{"formula": "GaAl3O6", "sg": "Cm", "case": "(001) plane strained biaxially by -0.75%", "xc": "DFT (PBEsol)", "mean electron effective mass [m_e]": 0.35}
{"formula": "RbNa5S6", "sg": "Amm2", "xc": "DFT (PBEsol)", "mean electron effective mass [m_e]": 0.34}
{"formula": "Ag4OS", "sg": "P-43m", "xc": "rSCAN", "mean electron effective mass [m_e]": 0.40}
{"formula": "GaAlO3", "sg": "Cm", "case": "(001) plane strained biaxially by +0.5%", "xc": "DFT (PBE)", "mean electron effective mass [m_e]": 0.31}
{"formula": "MgGeSn4O6", "sg": "P4mm", "case": "at 1.5 GPa", "xc": "rev-vdW-DF2", "mean electron effective mass [m_e]": 0.32}
{"formula": "In2GeSiO7", "sg": "Cm", "xc": "DFT (PBE)", "mean electron effective mass [m_e]": 0.29}
{"formula": "TiSn2GeO8", "sg": "Cmm2", "case": "fixed HfSn2GeO8 cell", "xc": "LDA+U", "mean electron effective mass [m_e]": 0.28}
{"formula": "YSc2GaN4", "sg": "I4/mmm", "xc": "r²SCAN+SOC", "mean electron effective mass [m_e]": 0.34}
{"formula": "fluorite TiO2", "xc": "DFT (PBE)", "remark": "doubtful: the pseudopotential, basis or grid may have caused an error", "mean electron effective mass [m_e]": 0.81, "measured": "TiO2 (anatase, I41/amd): electron mass = 1 m_e (approximate)"}
{"formula": "In8P7As", "sg": "Cm", "case": "-3% biaxial strain in the (010) plane, other dimensions held", "xc": "DFT (PBE)", "mean electron effective mass [m_e]": 0.05}
{"formula": "InAl5N6", "sg": "P3m1", "case": "+5.4% shear strain between [0001] and [11-20]", "xc": "RPBE", "mean electron effective mass [m_e]": 0.40}
{"formula": "Cd2ZnSe3", "sg": "P3m1", "case": "+1.5% biaxial strain in the (11-20) plane", "xc": "DFT (PBEsol)", "mean electron effective mass [m_e]": 0.06}
{"formula": "Na6SiWO8", "sg": "P2", "xc": "DFT (PBEsol)", "mean electron effective mass [m_e]": 3.39}
{"formula": "Cu2ScGaO4", "sg": "P-3m1", "xc": "AM05", "mean electron effective mass [m_e]": 0.47}
{"formula": "Ti2SSe3", "case": "sheet", "xc": "DFT (PBE)", "remark": "doubtful", "mean electron effective mass [m_e]": 0.72}
{"formula": "BaSrTi2O6", "sg": "Fm-3m", "case": "at 20 GPa", "xc": "DFT (PBEsol)", "mean electron effective mass [m_e]": 0.51}